Simulation summary

Crystal & Symmetry & Case & Functional & Remark & Result \\
\hline
trigonal Sn2S2SeTe & P3m1 & under +1% of biaxial strain in the (0001) plane (on the ordered crystal's own axes) & PBE+D3(BJ) & - & density of states within about 0.4 eV of the Fermi level 0.247 states/eV per atom \\
CoPtPdNi & P4mm & (110) surface, 5.6 Å film & EAM (force field) & - & surface energy 2.1 J/m2 \\
rhombohedral GST124 & R3m & neutral Ge(i), 28-atom cell, from the pure elements & rev-vdW-DF2 & - & defect formation energy 1.7 eV \\
trigonal Hf2S2SeTe & P3m1 & Cl(Te), 1 in 4 & DFT (r2SCAN) & doubtful: it includes the strain energy of another functional's geometry & substitution energy -1.2 eV \\